Calculated properties

bare W(110), C atom (in C8H23N4Zr; bonded to H and N, and to 3 W of the surface) of reacted Zr(NMe2)4 (split into C8H23N4Zr (on W) and H (on W)), coverage 0.88 per nm²; PBEsol ΔSCF on r2SCAN+rVV10 geometries (remark: its lab check passed, but had no case like this; other products may be lower); C 1s core-level binding energy relative to E<sub>F</sub> (calibrated against one experimental peak) 284.52 eV
gaseous Ta(GeH3)Cl4, name: tetrachloro(germyl)tantalum; binary-encounter-Bethe (BEB) theory on Hartree-Fock orbitals with an ωB97M-V threshold (remark: not checked against measurements; Hartree-Fock's electronic state may differ from DFT's); maximum total electron ionization cross section σ<sub>max</sub> 19.9 Å²; E(σ<sub>max</sub>) for electron-impact ionization 70 eV